the reaction MoHCp2* → MoH(Cp)* + (Cp)* on Mo(110) was studied in optB88-vdW//rev-vdW-DF2 (remark: this method puts whole depositions too far uphill), where its reaction energy E_rxn, non-interacting separate adsorbates equals -0.24 eV.

Within optB88-vdW//r2SCAN+rVV10, the reaction CoCp(CO)2 → C7H4CoO2* + H* (by C-H scission; CoCp(CO)2 = dicarbonyl(cyclopentadienyl)cobalt) on Ru (0001), bare (supercell area of 1.01 nm²) (remark: not checked against measurements) is found to have an energy of the adsorbed products relative to the separated reactants of -2.95 eV.

Within r2SCAN+rVV10, the reaction Hhfac → hfac* + H* (by O-H scission, opening one of the surface's Si-O bonds; Hhfac = hexafluoroacetylacetone (enol)) on methylated a-SiO2 (SiOCH model) with 2.8 Si-CH3 and 1.4 OH per nm² (supercell area of 1.45 nm²) (remark: not checked against measurements; one patch of a glass that a learned potential made; the slab may have a lower form) is found to have an energy of the adsorbed products relative to the separated reactants of 0.15 eV.

The reaction O-[C4H12NSi]* + Hf(OtBu)4 → O-Hf(OtBu)3* + [C4H12NSi]OtBu (Hf(OtBu)4 = tetrakis(tert-butoxo)hafnium) at a full inhibitor layer of bis(dimethylamino)dimethylsilane (bound by SiMe2(NMe2)2 + H* → SiC4H12N* + C2H7N; 1.7 per nm²) on a-HfO2 with a surface OH coverage of 6.7 per nm² (supercell area of 1.19 nm²) was studied in optB88-vdW//r2SCAN+rVV10 (remark: not checked against measurements; one patch of a glass that a learned potential made; the separated products may be too high), where its reaction energy from the separated reactants to the separated products equals -0.61 eV.

Within RPBE//r2SCAN+rVV10, the reaction N-SiH3* + NH2 → N-SiH2* + NH3 (hydrogen abstraction by a radical; following N-H* + SiH3(NiPr2) → N-SiH3* + HNiPr2; the grafted Si is bonded to one NH of the surface) on β-Si3N4(0001) with 6.0 NH2 and 6.0 NH per nm² (1.50 nm² cell) (remark: not checked against measurements) is found to have a reaction energy from separated reactants to separated products of -1.01 eV, an energy change on going from infinitely separated reactants to surface-bound products, before any desorb of -0.99 eV and a desorption energy E_des of the gaseous product of -0.02 eV.

CCHCHCCHC* → CHCCHCHC* + C* on O-precovered Rh(111) (6.0 O/nm²) (A = 1.01 nm²) was studied in r2SCAN+rVV10//rev-vdW-DF2 (remark: not checked against measurements; the slab's lower magnetic state isn't used), where its reaction energy E_rxn, non-interacting separate adsorbates equals 0.24 eV.

Within RPBE//r2SCAN+rVV10, the reaction Ge2H6(g) + Cl* → GeH3* + GeH3Cl(g) (exchange with a surface group; the two bonds swap partners) at a surface Si atom that is rebonded to a step on Cl-passivated Si(001)-(2×1) with rebonded SB step edges (surface supercell of 4.73 nm²) (remark: not checked against measurements; other bonds change too; the product isn't quite the equation's) is found to have a reaction energy from separated reactants to separated products of 1.51 eV, a reaction energy excluding product desorption (separated reactants to adsorbed products) of 2.28 eV and an E_des of the gaseous product of -0.77 eV.

Within PBE0-D3(BJ) on r2SCAN+rVV10 geometries, the reaction Si-N + H2O → Si-OH + H-N of one molecule with one Si-N bond in silicon-rich hydrogenated amorphous silicon nitride (SiN:H) with 13% H (modelled as Si52N56H16) (mean over 3 typical bonds) (remark: the same calculation in r2SCAN+rVV10 missed its lab check on reaction energies; the glass is a bond-switching model; many such bonds gave no path; at some sites the attacked bond doesn't fully break) is found to have a Δ_rE relative to the infinitely separated molecule and glass, negative if exoergic of 0.54 eV.